Crystal	Space group	Case	Theory	Remark	Result
film of MgCl2 (0001) [P-3m1] on Hf2N2S (0001) [P-3m1], lattice match 2	-	-	r2SCAN+rVV10 with HSE06 band edges	-	barrier height for holes going from MgCl2 to Hf2N2S -3.09 eV; barrier height for electrons going from Hf2N2S to MgCl2 2.16 eV
SrTe (100) [Fm-3m] covered by SnO2 (100) [P4_2/mnm]	-	-	r2SCAN+rVV10	-	work of separation (WoS) 1.04 J/m^2; smallest cross-interface atomic separation 2.36 Å; dipole-induced potential shift at the interface 1.99 eV
SiSe2 (010) [Ibam] covered by YPt2 (100) [Fd-3m]	-	-	r2SCAN+rVV10	this method failed a lab check: work of separation	work of separation (WoS) 1.22 J/m^2
Bi2TeO5 (100) [Aem2] covered by NaMgF3 (010) [Pnma]	-	-	r2SCAN+rVV10	-	work of separation (WoS) 0.805 J/m^2; smallest cross-interface atomic separation 2.12 Å; dipole-induced potential shift at the interface 0.426 eV
film of BeAl2O4 (100) [Pnma] on ZnCN2 (100) [I-42d]	-	-	r2SCAN+rVV10 with HSE06 band edges	-	barrier height for holes going from BeAl2O4 to ZnCN2 0.168 eV; barrier height for electrons going from ZnCN2 to BeAl2O4 3.65 eV
LaSb (100) [Fm-3m] covered by Pt (111) [Fm-3m]	-	-	r2SCAN+rVV10	-	work of separation (WoS) 2.72 J/m^2; smallest cross-interface atomic separation 2.67 Å; work function of Pt minus that of LaSb 1.98 eV
ZnS1−xTex (x = 0.8125)/GaAs1−xSbx (x = 0.75) interface on a (110) InAs0.4375P0.5625 substrate	-	-	HSE06 with spin–orbit coupling	this method failed a lab check: barrier for electrons	barrier height for electrons going from ZnS0.1875Te0.8125 to GaAs0.25Sb0.75 -0.451 eV
Ta/InAs (100) Schottky contact	-	-	r²SCAN	-	interfacial energy per unit area (γ_int) -0.213 J/m^2
HoCoNi2B2	Cmmm	(041) facet, spin-paired calculation	DFT-LDA	-	work function Φ 4.21 eV
HfTa4N3	R-3m	-	r²SCAN	-	bulk modulus B 288 GPa
In0.875Ga0.125As/In0.3125Al0.6875As on InAs0.5625P0.4375(001)	-	-	HSE06 with spin–orbit coupling	-	barrier height for electrons going from In0.875Ga0.125As to In0.3125Al0.6875As 0.894 eV; barrier height for holes going from In0.875Ga0.125As to In0.3125Al0.6875As 0.213 eV; calculated band gap Eg of In0.875Ga0.125As 0.351 eV; calculated band gap Eg of In0.3125Al0.6875As 1.46 eV
In0.5625Ga0.4375As0.875P0.125/In0.3125Al0.6875As0.875P0.125 interface on a (001) InP substrate	-	-	HSE06 with spin–orbit coupling	-	barrier height for holes going from In0.5625Ga0.4375As0.875P0.125 to In0.3125Al0.6875As0.875P0.125 0.273 eV; calculated band gap Eg of In0.5625Ga0.4375As0.875P0.125 0.707 eV